α-cristobalite SiO2(101) with 4.9 single silanols per nm², band of the antisymmetric C-H stretch of CH2 bonded to C and Mo (mixed with the antisymmetric C-H stretch of CH3 bonded to C; one mode per cell) at the reacting site after the step O-MoCl4* + AlEt3 → O-MoEtCl3* + AlEt2Cl (earlier: MoCl5 binds at O-H and loses Cl as HCl), 1.6 nm² cell
functional: r2SCAN+rVV10
remark: the product may have lower forms
mean length of the stretching bonds: 1.091 Å
Cartesian force constant between the bond's two atoms (along the bond): 30.6 eV/Å²
share of the named motion in the band: 80 %